Simulation summary

## Co3N [P6322], -0.75% uniaxial strain along [0001]
PBEsol+DMFT results
largest persistent d-electron local moment in the paramagnet: 0.565 Bohr magnetons
largest instantaneous d-shell magnetic moment: 1.573 Bohr magnetons
m*/m_band: 2.158

## V1 Zn5 [Cmmm, orthorhombic]
PBEsol+DMFT results
largest persistent d-electron local moment in the paramagnet: 1.040 Bohr magnetons
largest instantaneous d-shell magnetic moment: 2.255 Bohr magnetons
m*/m_band: 1.905

## Co1 Sb3 [Im-3, cubic]
PBEsol+DMFT results
largest persistent d-electron local moment in the paramagnet: 0.000 Bohr magnetons
largest instantaneous d-shell magnetic moment: 1.318 Bohr magnetons

## Bi1 Co4 Mn4 Sb3 [P-43m, cubic], same cell size and shape as Mn4Rh4BiSb3
PBEsol+DMFT results
largest persistent d-electron local moment in the paramagnet: 3.731 Bohr magnetons
largest instantaneous d-shell magnetic moment: 3.854 Bohr magnetons

## Al3 Pt1 Ru2 [Cmmm, orthorhombic]
PBEsol+DMFT results
largest persistent d-electron local moment in the paramagnet: 0.041 Bohr magnetons
largest instantaneous d-shell magnetic moment: 1.355 Bohr magnetons
m*/m_band: 1.087

## C38-type MnAlGe, +2% axial strain along [001] at fixed cross-section
PBEsol+DMFT results
largest persistent d-electron local moment in the paramagnet: 2.255 Bohr magnetons
largest instantaneous d-shell magnetic moment: 2.778 Bohr magnetons

## 2H-MoTe2 [P63/mmc, hexagonal], uniaxial strain ∥ [11-20]: -1%
PBEsol+DMFT results
largest persistent d-electron local moment in the paramagnet: 0.062 Bohr magnetons
largest instantaneous d-shell magnetic moment: 1.784 Bohr magnetons

## In1 Ni2 Si2 [I4/mmm, tetragonal]
PBEsol+DMFT results
largest persistent d-electron local moment in the paramagnet: 0.041 Bohr magnetons
largest instantaneous d-shell magnetic moment: 0.979 Bohr magnetons
m*/m_band: 1.131

## Ru4 V3 Zr1 [P4/mmm, tetragonal]
PBEsol+DMFT results
largest persistent d-electron local moment in the paramagnet: 1.026 Bohr magnetons
largest instantaneous d-shell magnetic moment: 2.108 Bohr magnetons
m*/m_band: 1.511

## MgTiZn [P4/nmm]
PBEsol+DMFT results
largest persistent d-electron local moment in the paramagnet: 0.235 Bohr magnetons
largest instantaneous d-shell magnetic moment: 1.723 Bohr magnetons
m*/m_band: 1.192

## PdSb2 [Pnnm]
PBEsol+DMFT results
largest persistent d-electron local moment in the paramagnet: 0.020 Bohr magnetons
largest instantaneous d-shell magnetic moment: 0.774 Bohr magnetons
m*/m_band: 1.009

## Mg1 Mn3 S1 Se1 Te2 [Pm, monoclinic], same cell size and shape as MgCd3SeSTe2
PBEsol+DMFT results
largest persistent d-electron local moment in the paramagnet: 4.847 Bohr magnetons
largest instantaneous d-shell magnetic moment: 4.863 Bohr magnetons

## Ir1 Sc2 Ti3 [R-3m, rhombohedral]
PBEsol+DMFT results
largest persistent d-electron local moment in the paramagnet: 0.360 Bohr magnetons
largest instantaneous d-shell magnetic moment: 1.677 Bohr magnetons
m*/m_band: 1.166

## Br6 Cu2 Ti1 [R-3, rhombohedral]
PBEsol+DMFT results
largest persistent d-electron local moment in the paramagnet: 0.038 Bohr magnetons
largest instantaneous d-shell magnetic moment: 1.358 Bohr magnetons

## TiRuC [Pmn21]
PBEsol+DMFT results
largest persistent d-electron local moment in the paramagnet: 0.074 Bohr magnetons
largest instantaneous d-shell magnetic moment: 1.558 Bohr magnetons
m*/m_band: 1.129

## Mo3 N4 Ti3 [P4mm, tetragonal]
PBEsol+DMFT results
largest persistent d-electron local moment in the paramagnet: 0.237 Bohr magnetons
largest instantaneous d-shell magnetic moment: 1.788 Bohr magnetons
m*/m_band: 1.165

## Al1 Cu1 Pd2 [Fm-3m, cubic]
PBEsol+DMFT results
largest persistent d-electron local moment in the paramagnet: 0.021 Bohr magnetons
largest instantaneous d-shell magnetic moment: 0.661 Bohr magnetons
m*/m_band: 1.012

## MoSi2C3 [P3m1]
PBEsol+DMFT results
largest persistent d-electron local moment in the paramagnet: 0.137 Bohr magnetons
largest instantaneous d-shell magnetic moment: 1.749 Bohr magnetons
m*/m_band: 1.131

## Cr1 Ge1 Zr1 [I4/mmm, tetragonal]
PBEsol+DMFT results
largest persistent d-electron local moment in the paramagnet: 0.717 Bohr magnetons
largest instantaneous d-shell magnetic moment: 2.122 Bohr magnetons
m*/m_band: 1.561

## Co1 Te5 [P2/m, monoclinic]
PBEsol+DMFT results
largest persistent d-electron local moment in the paramagnet: 0.345 Bohr magnetons
largest instantaneous d-shell magnetic moment: 1.353 Bohr magnetons
m*/m_band: 1.271

## TiSTe [R-3m]
PBEsol+DMFT results
largest persistent d-electron local moment in the paramagnet: 0.107 Bohr magnetons
largest instantaneous d-shell magnetic moment: 1.508 Bohr magnetons
m*/m_band: 1.156

## Co1 Dy1 Si3 [I4mm, tetragonal]
PBEsol+DMFT results
largest persistent d-electron local moment in the paramagnet: 0.021 Bohr magnetons
largest instantaneous d-shell magnetic moment: 1.305 Bohr magnetons
m*/m_band: 1.068

## B2 Co2 Fe1 Ni1 [Fmm2, orthorhombic]
PBEsol+DMFT results
largest persistent d-electron local moment in the paramagnet: 1.396 Bohr magnetons
largest instantaneous d-shell magnetic moment: 2.122 Bohr magnetons
m*/m_band: 2.251

## S1 Se2 Te1 Ti2 [P3m1, trigonal]
PBEsol+DMFT results
largest persistent d-electron local moment in the paramagnet: 0.088 Bohr magnetons
largest instantaneous d-shell magnetic moment: 1.527 Bohr magnetons
m*/m_band: 1.134

## As1 Ba1 Fe1 O6 [P312, trigonal]
PBEsol+DMFT results
remark: not the ground state
largest persistent d-electron local moment in the paramagnet: 2.899 Bohr magnetons
largest instantaneous d-shell magnetic moment: 3.158 Bohr magnetons

## Ca1 Fe1 O1 S1 [Cmc21, orthorhombic], same cell size and shape as CaCoOS
PBEsol+DMFT results
largest persistent d-electron local moment in the paramagnet: 3.740 Bohr magnetons
largest instantaneous d-shell magnetic moment: 3.778 Bohr magnetons

## Mn4 Mo1 [I4/m, tetragonal]
PBEsol+DMFT results
largest persistent d-electron local moment in the paramagnet: 3.087 Bohr magnetons
largest instantaneous d-shell magnetic moment: 3.394 Bohr magnetons

## Ge2 La1 Si1 Ti1 [I-4m2, tetragonal]
PBEsol+DMFT results
largest persistent d-electron local moment in the paramagnet: 0.116 Bohr magnetons
largest instantaneous d-shell magnetic moment: 1.638 Bohr magnetons
m*/m_band: 1.077

## Au3 Co1 [P4/mmm, tetragonal]
PBEsol+DMFT results
remark: not the ground state
largest persistent d-electron local moment in the paramagnet: 1.808 Bohr magnetons
largest instantaneous d-shell magnetic moment: 1.938 Bohr magnetons

## C1 N2 V2 Zr1 [Imm2, orthorhombic]
PBEsol+DMFT results
largest persistent d-electron local moment in the paramagnet: 0.459 Bohr magnetons
largest instantaneous d-shell magnetic moment: 1.815 Bohr magnetons
m*/m_band: 1.504

## B1 Ni2 [I4/mcm, tetragonal], uniaxial strain ∥ [001]: -2.4%
PBEsol+DMFT results
largest persistent d-electron local moment in the paramagnet: 0.082 Bohr magnetons
largest instantaneous d-shell magnetic moment: 1.039 Bohr magnetons
m*/m_band: 1.370

## Si4 V1 W1 [P4/nmm, tetragonal]
PBEsol+DMFT results
largest persistent d-electron local moment in the paramagnet: 0.165 Bohr magnetons
largest instantaneous d-shell magnetic moment: 1.823 Bohr magnetons
m*/m_band: 1.141